First-principles data

α-quartz SiO2 [P3221], As on Si's site next to B on Si's site, charge +1, spin 1/2, about C1 symmetry, nucleus: As with 4 O at 1.66 to 1.68 Å, part of the defect, 3.92 Å from the atom with the most spin by HSE06 hybrid DFT (remark: HSE06, which gave the structure, may spread the hole too far; the isotropic part lacks core polarization; in a test radical the isotropic part was over 25% off the all-electron value) -> isotropic ⁷⁵As hyperfine coupling a -7.99 MHz, axial ⁷⁵As hyperfine coupling b (A∥ = a + 2b) -0.07 MHz
O on N's site in a stack of amorphous Al₂O₃ between TiN(001) electrodes, electrode termination layer at interface 1, bonded to 1 Al and 5 Ti atoms, sheet density 8.6×10¹³/cm² by HSE06 hybrid DFT (remark: one site in one model; includes a wider rearrangement of the stack; not checked against measurements) -> formation energy at the electrode's Fermi level (against O2 molecules and N2 molecules) -1.73 eV
Ge(100)-(2×1), with one OH and one H on each dimer, and every OH on the same side of the row, gain peak (mostly the antisymmetric C-H stretch of CH3 bonded to Si) in the infrared difference spectrum (after less before, reacting groups only, field normal to the surface, 20 cm-1 line width) of the step O-H* + SiMe3(NMe2) → O-SiMe3* + HNMe2, 1.3 nm² cell by r2SCAN+rVV10 (remark: not checked against measurements; this method's intensities are noisy on Si and Ge, and weak ones by twofold or more; the product may have lower forms) -> infrared intensity gained (per cell, as that of one line of the same height) 19 km/mol
the aqueous equilibrium CH2O2 ⇌ CHO2⁻ + H⁺, ligand, in any protonation state: formate by PBE0-D3(BJ)/SMD//B3LYP-D4 with 12 explicit outer waters (remark: the method's mean absolute error on like measurements is 1.6 log units) -> pKa at 25 °C 0.9
Al self-adatom on Al(111) with 25 at.% Ge in the outermost layer by RPBE (remark: the same calculation in r2SCAN+rVV10 missed its lab check on metal adatoms; the added element's arrangement is assumed) -> adsorption energy from the free atom (negative if bound) -2.455 eV
dissociative attachment of a free electron to RuOF (gas phase, products RuF⁻ and O) by PBE0-D3(BJ)//ωB97X-D3(BJ) (remark: not checked against measurements; a ground state's spin is unsure) -> thermochemical threshold energy at 0 K 3.64 eV
Cl-covered AlN(10-10) at a coverage of 2.2 Cl atoms/nm², starting from the clean surface, in-plane supercell area: 0.93 nm2 by r2SCAN+rVV10 -> mean Bader charge (added Cl bonded to 1 Al and 1 N) -0.14 e, mean Cl-Al bond length (added Cl bonded to 1 Al and 1 N) 2.666 Å, mean Cl-N bond length (added Cl bonded to 1 Al and 1 N) 1.785 Å
atomic F adsorbed on Mo(321) precovered with 16.2 Si per nm², 1.11 nm² cell by RPBE//rev-vdW-DF2 (remark: the same calculation in rev-vdW-DF2 missed its lab check on clean surfaces; the surface itself rearranges) -> adsorption energy (negative if bound) -4.95 eV, change in adsorption energy from the clean surface (positive if weaker) 0.41 eV
amorphous indium gallium zinc oxide with an atomic ratio of In:Ga:Zn = 5:1:3, In atom (bonded to 5 O; 3.90 Å from the defect) at interstitial H (charge +1; as a hydroxyl; nearest metals Zn at 2.4 Å, In at 2.7 Å, In at 2.9 Å, In at 2.9 Å and In at 2.9 Å) by r2SCAN meta-GGA (remark: not checked against measurements; a learned potential made the glass; includes a lasting rearrangement of the glass; without the cell's charged background, about 0.2 eV higher per unit of positive charge; with the core hole its sign may differ) -> initial-state In 1s binding-energy shift (relative to its element's mean in the defect-free film) -0.01 eV, initial-state In 1s binding-energy shift (relative to the same atom without the defect) -0.26 eV
ZrO₂ in the monoclinic P21/c phase with cation-site fractions of 6.25% La and 3.12% Ge and a compensating O-site vacancy fraction of 1.56%, 0 GPa, Zr₂₉La₂GeO₆₃ quasirandom supercell, single configuration by DFT-LDA (remark: not checked against measurements) -> calculated band gap (counting any defect levels) 3.53 eV
layered hexagonal (held flat) AlN with In on 8.33% of the cation sites, clamped to the wurtzite phase's (0001) plane at +3% biaxial strain, one quasi-random Al44In4N48 cell by DFT (PBEsol) (remark: not checked against measurements) -> energy relative to the wurtzite film 229.7 meV per formula unit
WI2 [Cmce] by rev-vdW-DF2 -> volume 35.8 Å³ per atom